Computed values

PBE+D3(BJ) gives In₃AlGa₂Sb₆ in C2 (remark: doubtful: it includes the strain energy of another functional's geometry) an energy relative to the composition-weighted average of InGaSb₂ and InAlSb₂ in their P-4m2 forms of 0.995 meV/atom.